## GaN (P63mc) at a doping level of 2.7×10²¹ cm⁻³ (6.25% substitution of Ga by Hf), periodically repeated neutral dopants, lattice constants fixed at the undoped r2SCAN values, no SOC
r2SCAN results
remark: not checked against measurements
mean energy of the second-lowest Hf d level in the conduction band (above the valence band edge): 4.89 eV
bottom of the second-lowest Hf d level in the conduction band (above the valence band edge): 4.23 eV
top of the second-lowest Hf d level in the conduction band (above the valence band edge): 5.56 eV
filling of the second-lowest Hf d level in the conduction band: 0.0 %
share on Hf of the second-lowest Hf d level in the conduction band: 45 %